Computed values

DFT-r2SCAN gives the AlZnScO4 (11-20) surface [R3m, rhombohedral] (film 4.8 angstroms in thickness) an IP of 5.98 eV. HSEsol predicts that the ordered Ga0.5In0.5Sb (11-20) surface [P3m1, trigonal] (film 9.1 angstroms in thickness) has an IP of 5.20 eV. DFT-PBE predicts that the (110) surface of Pb3SnSeTe3 [P4/mmm] (6.4 Å film) has an IP of 4.32 eV. DFT-HSE06 gives the SnPb2Se3 (100) surface [Immm, orthorhombic] (film 8.5 angstroms in thickness) an IP of 4.84 eV. PW91 gives the ordered In0.5Al0.5P0.5Sb0.5 (11-20) surface [R3m, rhombohedral] (film 8.6 angstroms in thickness) an IP of 4.99 eV. DFT-PBE gives the pyrite-type CdSe2 (001) surface [Pa-3, cubic] (film 6.7 angstroms in thickness) an IP of 5.07 eV. DFT (LDA) gives the rutile-type SiO2 (110) surface (film 14.8 angstroms in thickness) an IP of 8.18 eV. In the lab, SiO2 (amorphous) shows an ionisation energy of 9.4 eV. HSE06@PBE gives the Zr2O2STe (100) surface [P21, monoclinic] (film 5.8 angstroms in thickness) an IP of 5.50 eV.